Relaxed structures from a DFT study of C on O's site next to C on O's site in HfO2 (Pca21); at a 3-fold site of O and a 4-fold site of O

They can include metastable forms, forms that only their symmetry keeps from distorting, and reference structures, such as a clean host or a free molecule. Many lattices were held, and may come from another functional. Learned potentials proposed many of the starting structures, and made any amorphous part.

A supercell with the defect (2 C, 32 Hf and 62 O atoms, charge -2), relaxed in r2SCAN:
96
Lattice="10.4922 0 0 0 5.0301 10.1176 5.2461 -10.0602 0" pbc="T T T"
Hf 8.053 -6.244 0.034
Hf 13.309 -6.222 0.004
Hf 10.66 -3.869 0.019
Hf 5.468 -8.844 0.069
O 6.673 -5.267 1.247
O 6.696 -0.182 1.2
O 4.047 0.194 1.218
O 11.917 -5.24 1.264
O 4.066 -4.882 1.267
O 9.288 -4.882 1.286
O 1.459 -0.245 1.336
O 9.306 0.173 1.266
O 3.388 -2.256 1.693
O 11.212 -7.926 1.807
O 8.585 -7.271 1.844
O 13.84 -7.191 1.833
O 5.981 -2.963 1.811
O 11.186 -2.886 1.829
O 8.581 -2.181 1.815
O 5.975 -7.93 1.876
Hf 5.147 -1.187 2.393
Hf 5.124 -6.207 2.55
Hf 7.703 -3.901 2.534
Hf 12.974 -3.876 2.489
Hf 10.338 -1.174 2.533
Hf 7.728 1.17 2.522
Hf 10.306 -6.282 2.557
Hf 2.597 0.983 2.726
O 6.622 -0.202 3.706
O 11.704 -5.266 3.784
O 6.489 -5.215 3.785
O 9.1 -4.871 3.802
O 3.839 -4.791 3.786
O 9.128 0.228 3.8
C 3.924 -0.333 3.918
O 1.139 -0.19 3.867
O 12.41 -7.892 4.34
O 12.371 -2.923 4.287
O 9.779 -2.168 4.343
O 9.752 -7.274 4.356
O 15.038 -7.148 4.369
O 7.197 -2.869 4.351
O 1.932 2.131 4.422
C 4.555 -1.595 4.516
Hf 13.276 -6.176 5.037
Hf 10.639 -3.897 5.023
Hf 5.32 -3.519 5.035
Hf 8.045 -1.144 5.032
Hf 5.398 1.021 5.026
Hf 7.991 -6.184 5.073
Hf 10.633 1.218 5.087
Hf 2.526 -1.285 5.227
O 6.617 -5.195 6.329
O 11.854 -5.213 6.3
O 9.251 -4.814 6.307
O 14.467 -4.74 6.309
O 6.657 -0.175 6.321
O 9.228 0.224 6.334
O 11.786 -0.104 6.417
O 3.951 0.345 6.443
O 11.215 -2.799 6.794
O 5.919 -2.863 6.947
O 8.555 -2.155 6.882
O 0.672 2.23 6.901
O 5.938 2.164 6.896
O 3.266 2.948 6.939
O 8.553 2.921 6.881
O 3.233 -2.114 7.075
Hf 5.024 -1.122 7.525
Hf 10.306 -6.215 7.564
Hf 15.561 -6.112 7.555
Hf 7.677 -3.862 7.575
Hf 12.929 -3.888 7.603
Hf 10.282 -1.146 7.603
Hf 2.43 1.217 7.624
Hf 7.677 1.202 7.59
O 11.711 -5.231 8.819
O 9.097 -4.824 8.829
O 6.45 -0.194 8.829
O 6.465 -5.216 8.883
O 14.337 -4.828 8.858
O 11.697 -0.198 8.883
O 3.823 0.201 8.899
O 9.07 0.19 8.872
O 7.2 -2.882 9.419
O 12.419 -2.891 9.431
O 4.583 -2.158 9.447
O 9.81 -2.168 9.4
O 1.916 2.163 9.446
O 7.178 2.159 9.419
O 4.572 2.87 9.392
O 9.809 2.862 9.395
Hf 10.672 -3.869 10.095
Hf 5.413 1.144 10.107
Hf 8.084 3.84 10.104
Hf 2.807 3.867 10.107

A supercell with the defect (2 C, 32 Hf and 62 O atoms, charge -2), relaxed in HSE06:
96
Lattice="10.4922 0 0 0 5.0301 10.1176 5.2461 -10.0602 0" pbc="T T T"
Hf 8.058 -6.25 0.046
Hf 13.309 -6.226 0.013
Hf 10.662 -3.866 0.026
Hf 5.468 -8.835 0.077
O 6.687 -5.256 1.25
O 6.707 -0.174 1.204
O 4.061 0.183 1.22
O 11.935 -5.224 1.266
O 4.08 -4.889 1.272
O 9.303 -4.893 1.293
O 1.472 -0.233 1.343
O 9.319 0.163 1.268
O 3.397 -2.262 1.689
O 11.222 -7.914 1.795
O 8.596 -7.282 1.835
O 13.85 -7.202 1.82
O 5.991 -2.952 1.801
O 11.197 -2.873 1.817
O 8.591 -2.191 1.806
O 5.98 -7.913 1.861
Hf 5.152 -1.185 2.401
Hf 7.701 -3.898 2.542
Hf 12.975 -3.87 2.497
Hf 10.34 -1.177 2.539
Hf 7.729 1.174 2.532
Hf 10.306 -6.29 2.57
Hf 5.125 -6.208 2.557
Hf 2.603 0.979 2.733
O 6.615 -0.191 3.711
O 11.692 -5.256 3.789
O 6.478 -5.204 3.789
O 9.087 -4.881 3.809
O 3.824 -4.801 3.788
O 9.121 0.218 3.803
C 3.921 -0.332 3.92
O 1.134 -0.182 3.868
O 12.403 -7.881 4.326
O 9.744 -7.287 4.345
O 7.186 -2.859 4.342
O 12.36 -2.913 4.281
O 9.769 -2.178 4.332
O 15.03 -7.159 4.357
O 1.923 2.14 4.409
C 4.553 -1.595 4.513
Hf 13.274 -6.179 5.043
Hf 10.636 -3.894 5.032
Hf 5.317 -3.507 5.042
Hf 8.043 -1.146 5.038
Hf 5.394 1.019 5.033
Hf 7.986 -6.188 5.083
Hf 10.634 1.22 5.093
Hf 2.527 -1.287 5.227
O 6.631 -5.193 6.341
O 11.865 -5.204 6.303
O 9.261 -4.826 6.313
O 14.478 -4.75 6.313
O 6.664 -0.167 6.322
O 9.236 0.215 6.336
O 11.795 -0.1 6.418
O 3.961 0.336 6.453
O 11.219 -2.79 6.784
O 5.927 -2.854 6.935
O 8.561 -2.165 6.87
O 0.68 2.236 6.888
O 5.947 2.174 6.886
O 3.275 2.934 6.927
O 8.561 2.909 6.868
O 3.241 -2.128 7.057
Hf 5.021 -1.127 7.53
Hf 10.305 -6.22 7.571
Hf 15.561 -6.117 7.562
Hf 7.678 -3.859 7.584
Hf 12.93 -3.888 7.608
Hf 10.282 -1.149 7.607
Hf 2.432 1.216 7.629
Hf 7.674 1.204 7.595
O 11.694 -5.218 8.821
O 9.081 -4.837 8.834
O 6.432 -0.179 8.829
O 6.45 -5.204 8.891
O 14.319 -4.846 8.857
O 11.682 -0.188 8.885
O 3.809 0.191 8.905
O 9.056 0.177 8.876
O 7.192 -2.869 9.411
O 12.411 -2.88 9.418
O 4.574 -2.168 9.433
O 9.802 -2.18 9.388
O 1.909 2.174 9.434
O 7.17 2.17 9.408
O 9.801 2.85 9.385
O 4.562 2.858 9.381
Hf 10.674 -3.865 10.101
Hf 5.411 1.147 10.112
Hf 8.086 3.833 10.113
Hf 2.804 3.862 10.116

A supercell with the defect (2 C, 32 Hf and 62 O atoms, charge -2), relaxed in PBEsol:
96
Lattice="10.4922 0 0 0 5.0301 10.1176 5.2461 -10.0602 0" pbc="T T T"
Hf 8.053 -6.245 0.032
Hf 10.661 -3.871 0.019
Hf 5.469 -8.841 0.069
O 6.696 -0.184 1.204
O 4.049 0.193 1.224
O 6.671 -5.265 1.251
O 11.915 -5.245 1.267
O 4.064 -4.88 1.268
O 9.287 -4.882 1.292
O 1.461 -0.246 1.345
O 9.305 0.174 1.271
O 3.39 -2.254 1.698
O 11.214 -7.928 1.802
O 8.586 -7.273 1.839
O 13.841 -7.188 1.828
O 5.979 -2.964 1.809
O 11.187 -2.888 1.829
O 8.583 -2.181 1.811
O 5.976 -7.928 1.873
Hf 5.15 -1.187 2.39
Hf 5.124 -6.206 2.546
Hf 7.702 -3.902 2.532
Hf 12.973 -3.879 2.484
Hf 10.339 -1.173 2.532
Hf 7.728 1.17 2.519
Hf 10.303 -6.286 2.555
Hf 2.604 0.976 2.736
O 6.62 -0.204 3.706
O 11.705 -5.267 3.787
O 6.485 -5.209 3.793
O 9.099 -4.871 3.807
O 3.84 -4.787 3.791
O 9.128 0.229 3.805
C 3.919 -0.341 3.92
O 1.139 -0.192 3.875
O 12.406 -7.894 4.336
O 7.194 -2.866 4.344
O 12.377 -2.924 4.284
O 9.778 -2.168 4.34
O 9.747 -7.277 4.353
O 15.035 -7.147 4.363
O 1.929 2.132 4.422
C 4.561 -1.574 4.529
Hf 13.276 -6.175 5.033
Hf 10.641 -3.898 5.02
Hf 5.323 -3.519 5.035
Hf 8.046 -1.143 5.031
Hf 5.399 1.014 5.021
Hf 7.992 -6.183 5.072
Hf 10.632 1.219 5.086
Hf 2.519 -1.29 5.236
O 6.616 -5.196 6.334
O 11.852 -5.214 6.304
O 9.252 -4.812 6.312
O 14.468 -4.74 6.313
O 6.659 -0.174 6.326
O 9.227 0.226 6.339
O 11.783 -0.102 6.423
O 3.944 0.349 6.439
O 11.22 -2.795 6.785
O 5.919 -2.864 6.94
O 8.556 -2.155 6.879
O 0.671 2.23 6.9
O 5.935 2.16 6.891
O 8.552 2.923 6.878
O 3.264 2.952 6.938
O 3.232 -2.113 7.077
Hf 5.022 -1.118 7.514
Hf 10.305 -6.215 7.562
Hf 15.559 -6.109 7.555
Hf 7.676 -3.863 7.575
Hf 12.928 -3.892 7.601
Hf 10.28 -1.146 7.601
Hf 2.427 1.22 7.624
Hf 7.676 1.203 7.588
O 11.712 -5.234 8.823
O 9.098 -4.823 8.835
O 6.452 -0.198 8.832
O 6.465 -5.218 8.89
O 14.338 -4.826 8.863
O 11.699 -0.2 8.887
O 3.826 0.203 8.897
O 9.07 0.191 8.878
O 7.2 -2.883 9.414
O 12.418 -2.893 9.428
O 4.583 -2.157 9.44
O 9.809 -2.168 9.396
O 1.917 2.161 9.45
O 7.176 2.158 9.417
O 4.57 2.871 9.39
O 9.809 2.861 9.391
Hf 10.673 -3.871 10.093
Hf 13.311 -1.192 10.115
Hf 5.414 1.143 10.102
Hf 8.087 3.839 10.102
Hf 2.808 3.869 10.109

A supercell with the defect (2 C, 32 Hf and 62 O atoms, charge -2), relaxed in RPBE:
96
Lattice="10.4922 0 0 0 5.0301 10.1176 5.2461 -10.0602 0" pbc="T T T"
Hf 8.048 -6.24 0.017
Hf 10.659 -3.872 0.011
Hf 5.47 -8.847 0.06
O 6.655 -5.281 1.238
O 6.682 -0.198 1.192
O 4.031 0.209 1.218
O 11.894 -5.264 1.259
O 4.045 -4.868 1.254
O 9.268 -4.867 1.278
O 1.445 -0.258 1.327
O 9.289 0.188 1.26
O 3.369 -2.239 1.714
O 11.195 -7.947 1.825
O 5.954 -2.99 1.842
O 8.563 -2.163 1.832
O 5.966 -7.951 1.899
O 8.566 -7.255 1.859
O 13.825 -7.17 1.852
O 11.168 -2.908 1.853
Hf 5.142 -1.192 2.386
Hf 10.303 -6.279 2.542
Hf 5.125 -6.207 2.537
Hf 7.702 -3.904 2.524
Hf 12.972 -3.884 2.478
Hf 10.335 -1.171 2.523
Hf 7.728 1.169 2.51
Hf 2.604 0.98 2.725
O 6.632 -0.219 3.694
O 11.722 -5.28 3.775
O 6.506 -5.235 3.78
O 9.117 -4.857 3.793
O 3.864 -4.77 3.778
O 9.14 0.241 3.793
C 3.932 -0.323 3.912
O 1.152 -0.205 3.861
O 12.402 -2.943 4.31
O 9.764 -7.259 4.371
O 15.054 -7.129 4.386
O 7.211 -2.889 4.369
O 9.797 -2.151 4.364
O 1.951 2.111 4.45
O 7.177 2.151 4.36
C 4.576 -1.568 4.533
Hf 13.279 -6.173 5.025
Hf 10.644 -3.899 5.014
Hf 5.314 -3.511 5.02
Hf 8.044 -1.142 5.024
Hf 5.396 1.017 5.009
Hf 7.994 -6.181 5.062
Hf 10.632 1.215 5.077
Hf 2.534 -1.276 5.221
O 6.598 -5.203 6.312
O 11.84 -5.232 6.294
O 9.238 -4.8 6.299
O 14.453 -4.722 6.297
O 6.651 -0.182 6.316
O 9.215 0.238 6.328
O 11.769 -0.116 6.411
O 3.926 0.359 6.416
O 11.198 -2.824 6.82
O 8.538 -2.139 6.9
O 5.917 2.142 6.918
O 0.652 2.213 6.921
O 8.535 2.944 6.901
O 5.9 -2.878 6.956
O 3.247 2.971 6.966
O 3.214 -2.091 7.096
Hf 15.56 -6.104 7.543
Hf 5.024 -1.114 7.501
Hf 10.307 -6.213 7.556
Hf 7.674 -3.867 7.561
Hf 12.928 -3.889 7.593
Hf 10.279 -1.149 7.597
Hf 2.422 1.219 7.616
Hf 7.679 1.203 7.582
O 11.733 -5.251 8.813
O 9.116 -4.805 8.822
O 6.471 -0.216 8.821
O 6.48 -5.233 8.873
O 14.36 -4.805 8.854
O 11.714 -0.214 8.876
O 3.844 0.219 8.88
O 9.086 0.207 8.866
O 7.215 -2.902 9.429
O 9.826 -2.149 9.422
O 7.194 2.138 9.444
O 4.592 2.892 9.418
O 9.826 2.88 9.411
O 12.436 -2.912 9.453
O 4.6 -2.138 9.462
O 1.932 2.143 9.47
Hf 10.673 -3.875 10.087
Hf 13.311 -1.188 10.104
Hf 5.416 1.139 10.095
Hf 8.086 3.846 10.092
Hf 2.809 3.871 10.098
